DFT results

Lu2Ti2O7 (C2/m, no. 12) (uniaxially strained by -3% along [001]) was studied in DFT (r2SCAN), where its lowest q = 0 optical phonon frequency ν_opt (minus sign if imaginary) equals 102.8 1/cm. SrPb3S4 (Cmmm, no. 65) was studied in DFT (r2SCAN), where its lowest q = 0 optical phonon frequency ν_opt (minus sign if imaginary) equals 27.61 1/cm. GeC (P-6m2, no. 187) (-2% (0001) biaxial strain) was studied in GFN1-xTB (tight binding), where its lowest q = 0 optical phonon frequency ν_opt (minus sign if imaginary) equals 93.24 1/cm. Within DFT (r2SCAN), HfRhPdSn (F-43m, no. 216) (in the HfRhNiSn lattice) is found to have a lowest q = 0 optical phonon frequency ν_opt (minus sign if imaginary) of 95.19 1/cm.